Computed values

| Formula | Space group | Functional | Atomic volume [A^3/atom] |
|---|---|---|---|
| C13H7Cl3O2 | #2 | r²SCAN+rVV10 | 12.0 |
| CaAgBiSe3 | #11 | r²SCAN+rVV10 | 25.5 |